Calculated properties

Formula	Symmetry	Case	Theory	Remark	Bond distance r_Co–Al (bond with the largest elongation, shear strain 17.5%) [Å]	Bond distance r_Co–Al (bond with the largest elongation, shear strain 21%) [Å]	Bond distance r_Co–Al (bond with the largest elongation, shear strain 24.5%) [Å]	Bond distance r_Co–Al (bond with the largest elongation, shear strain 28%) [Å]	Bond distance r_Co–Al (bond with the largest elongation, shear strain 31.5%) [Å]	Bond distance r_Co–Al (bond with the largest elongation, shear strain 35%) [Å]
AlCo	Pm-3m	in shear on (110) along [001], other stresses relaxed	r2SCAN meta-GGA	run without spin, though a magnetic state lies lower at the highest stress	2.706	2.768	2.833	2.897	2.962	3.026